DFT-HSE06 gives BaCu₂O₂ (space group No. 141) a calculated smallest direct band-gap energy E_g,dir of 2.58 eV.
DFT-HSE06 gives K3BS3 (space group P21/c) a calculated smallest direct band-gap energy E_g,dir of 3.80 eV.
DFT-HSE06 predicts that CaTaSbO6 (space group P312) has a calculated smallest direct band-gap energy E_g,dir of 4.91 eV.
DFT-HSE06 predicts that CsGaH₂ (space group No. 62) has a calculated smallest direct band-gap energy E_g,dir of 1.96 eV.